Calculated properties

Crystal & System & Functional & Local moment on the Bi atom (charge -1, in its PAW sphere) [μB] \\
\hline
aluminum nitride & bismuth on the aluminum site & DFT (r2SCAN) & 0.35 \\